Q: What does PET-OMat-S (machine-learned potential) give for MgNa₂SnTe₄ [I-4] (remark: doubtful: it relaxed to a cell whose proportions differ from the given one's by over 8%)?
A: The atomic volume is 39 Å^3/atom.

Q: What does SCAN give for LaYAl₂O₆ [P4/mmm] (remark: doubtful: it includes the strain energy of another functional's geometry)?
A: The E_f is -3.7 eV per atom.